First-principles data

CH* → C* + H* on Ir(111) | r²SCAN+rVV10//rev-vdW-DF2 (remark: the same calculation in rev-vdW-DF2 missed its lab check) | reaction barrier measured from the adsorbed reactant 1.05 eV
CH3C(CH)OH* → CH3C(C)OH* + H* step on ruthenium/silicon-terminated CsCl-type RuSi(110) | r²SCAN+rVV10//rev-vdW-DF2 (remark: the same calculation in rev-vdW-DF2 missed its lab check) | reaction barrier measured from the adsorbed reactant 0.24 eV
the reaction CHCHCCH* → C2H2* + CHC* on Si-terminated IrSi(011) (axes b < a < c) | rev-vdW-DF2 (remark: this method missed its lab check) | reaction barrier measured from the adsorbed reactant 2.29 eV
the reaction CH2C* → CHC* + H* on Al-terminated γ-TiAl(110) | optB88-vdW//rev-vdW-DF2 (remark: the same calculation in rev-vdW-DF2 missed its lab check) | reaction barrier measured from the adsorbed reactant 0.64 eV
the reaction BH3* → BH2* + H* on Mo(111) | optB88-vdW//rev-vdW-DF2 (remark: the same calculation in rev-vdW-DF2 missed its lab check) | reaction barrier measured from the adsorbed reactant 0.30 eV | E_TS − E(gas-phase reactant) -2.33 eV
the reaction SiH2Cl2* → SiHCl2* + H* on W(110) | RPBE//rev-vdW-DF2 (remark: it probably has a faster way to split) | reaction barrier measured from the adsorbed reactant 0.05 eV | E_TS − E(gas-phase reactant) -1.78 eV
reaction Ni(tmeda)Cl* → NiCl* + tmeda* on Si-terminated NiSi2(111), tmeda: tetramethylethylenediamine | rev-vdW-DF2 (remark: this method missed its lab check; the barrier may be far too high, as the path may not begin at the reactant's lowest pose) | reaction barrier measured from the adsorbed reactant 0.69 eV
dissociation step *B2 → 2 *B on the (110) facet of RhAl terminated by both Al and Rh | RPBE//rev-vdW-DF2 (remark: the barrier may be too low, as DFT didn't follow the whole path) | reaction barrier measured from the adsorbed reactant 0.83 eV
the reaction Al(CH3)Cl2* → Al(CH3)Cl* + Cl* on Rh(211) | optB88-vdW//rev-vdW-DF2 (remark: the same calculation in rev-vdW-DF2 missed its lab check) | reaction barrier measured from the adsorbed reactant 0.05 eV | E_TS − E(gas-phase reactant) -2.63 eV
the reaction TiI* → Ti* + I* on Si/Ti-terminated C54-TiSi2(131) (axes a < b < c) | RPBE//rev-vdW-DF2 | reaction barrier measured from the adsorbed reactant 0.69 eV
reaction Ta(NH2)Cp(CO)* → TaCp(NH)(CO)* + H* on N-terminated ε-TaN(10-11) | r²SCAN+rVV10//rev-vdW-DF2 (remark: the same calculation in rev-vdW-DF2 missed its lab check) | reaction barrier measured from the adsorbed reactant 1.15 eV
CH2NH* → CH2N* + H* on the Al-terminated θ-CuAl2(001) surface | rev-vdW-DF2 (remark: this method missed its lab check) | reaction barrier measured from the adsorbed reactant 1.38 eV | E_TS − E(gas-phase reactant) -1.16 eV